Computed values

[r²SCAN+rVV10] O-adsorbed Ge(100) (θ = 18.8 O/nm², clean starting surface: p(2×2), buckled dimers), periodic surface cell, 1.28 nm² in area (remark: a rebuilt layer, which a real surface needn't reach; from a provisional projection): avg. O-Ge ICOHP (added O bonded to 2 Ge, ≥1 of them over 0.6 Å above it) = -7.47 eV, ICOBI_avg(O–Ge) for introduced O bound to 2 Ge (the highest of them more than 0.6 Å above that O) = 0.78